With DFT-r2SCAN, we obtain for Ti3Fe4Ga (P4/mmm) (+4.5% biaxial strain in the (001) plane) an out-of-plane strain normal to (001) of -2.249 %.

Calculations on scheelite-type NaO<sub>4</sub>I (-0.5% (001) biaxial strain) with DFT-PBEsol yield an out-of-plane strain normal to (001) of 0.384 %.

With DFT-HSE06, we obtain for tetragonal Ta<sub>4</sub>Os<sub>2</sub>NiPdSn<sub>4</sub> (I-4, #82) (+3% (001) biaxial strain) an out-of-plane strain normal to (001) of -2.525 %.

With DFT-HSE06, we obtain for scheelite-type LuVO<sub>4</sub> (I4<sub>1</sub>/a, #88) (+1.6% (001) biaxial strain) an out-of-plane strain normal to (001) of -1.407 %.

With DFT-r2SCAN, we obtain for ScPt5In2 (I4/mmm) (+1.5% biaxial strain in the (001) plane) an out-of-plane strain normal to (001) of -1.781 %.

Calculations on BaMn2Ge2 (I4/mmm) (-2% biaxial strain in the (001) plane) with DFT-PBEsol yield an out-of-plane strain normal to (001) of 2.949 %.

With DFT-PBEsol, we obtain for tetragonal ScTi<sub>2</sub>Cr<sub>3</sub> (P4/mmm, #123) (+2.4% (001) biaxial strain) (remark: doubtful) an out-of-plane strain normal to (001) of -1.697 %.

Calculations on tetragonal AgPbSeF (P4/nmm, #129) (+1% (001) biaxial strain) with DFT-HSE06 yield an out-of-plane strain normal to (001) of -1.270 %.

Calculations on tetragonal Sr<sub>5</sub>CaCd<sub>4</sub> (P4/mmm, #123) (-1% (001) biaxial strain) with DFT-r2SCAN yield an out-of-plane strain normal to (001) of 0.853 %.

With DFT-r2SCAN, we obtain for tetragonal KLaSn<sub>2</sub>O<sub>6</sub> (I-42m, #121) (+2% (001) biaxial strain) an out-of-plane strain normal to (001) of -1.333 %.

With DFT-r2SCAN, we obtain for tetragonal MoCo<sub>4</sub>Al<sub>5</sub> (P4/mmm, #123) (+2.4% (001) biaxial strain) an out-of-plane strain normal to (001) of -1.979 %.

With DFT-r2SCAN, we obtain for Y4Ag3Zn (P4/mmm) (-1% biaxial strain in the (001) plane) an out-of-plane strain normal to (001) of 1.203 %.

Calculations on Sr3NiN2O (P4/mmm) (+1.5% biaxial strain in the (001) plane) with DFT-r2SCAN yield an out-of-plane strain normal to (001) of -0.601 %.

With DFT-HSE06, we obtain for tetragonal LaAsO<sub>4</sub> (I4<sub>1</sub>/amd, #141) (-1% (001) biaxial strain) an out-of-plane strain normal to (001) of 0.682 %.

Calculations on tetragonal ZrCd<sub>2</sub> (I4<sub>1</sub>/amd, #141) (-1.5% (001) biaxial strain) with DFT-r2SCAN yield an out-of-plane strain normal to (001) of 2.106 %.

Calculations on tetragonal ZrGeO<sub>4</sub> (P4/nbm, #125) (+2% (001) biaxial strain) with DFT-HSE06 yield an out-of-plane strain normal to (001) of -1.187 %.